First-principles data

## CFe3Zn (space group Pm-3m)
PBEsol results
DOS within ~0.2 eV of EF: 0.689 states/eV per atom
spin polarization near the Fermi level: -71.70 %
highest spin moment of any atom: 1.428 Bohr magnetons

## NbW2ReS8 (space group Pmm2), -2.4% biaxial strain in the (010) plane
r²SCAN+D3(BJ) results
atomic volume: 17.2 Å^3/atom

## CaMnSe3 (space group I4/m), biaxial ε∥ = +0.75%, (110) plane
PBE results
remark: not the ground state
unit-cell parameter a: 6.327 Å
c-axis length: 11.32 Å
ρ: 4.867 g/cc
out-of-plane strain ε⊥ for the (110) orientation: -0.390 %

## Cd4S3Se (space group P3m1), P = 4 GPa
PBE results
remark: without LO-TO splitting
maximum zone-center phonon frequency (no LO-TO splitting): 303 cm^-1

## Cu (space group Fm-3m)
LAK results
DOS within ~0.2 eV of EF: 0.290 states/eV per atom
⟨vF⟩: 11.46 10⁵ m/s

## AsGaNSc (space group P3m1)
PBE results
formation energy from the elements: -0.89 eV per atom

## S3SeSnW (space group P3m1)
PBE+D3(BJ) results
atomic volume: 20.3 Å^3/atom

## Ga3InSe2Te2 (space group P3m1), biaxial ε∥ = +2%, (0001) plane
HSE06@PBE results
remark: doubtful: the gap is so narrow that the bands may be crossed or inverted
theoretical lowest direct bandgap: 0.110 eV